Calculated properties

Task: estimate the r2SCAN meta-GGA result for ZrMnAu$_4$ [C2/m, no. 12].
Answer: net magnetization 0.74 μB per atom

Q: What does r2SCAN meta-GGA give for trigonal VWS₂Te₂ [P3m1, No. 156]?
A: The net magnetization is 0.17 μB per atom.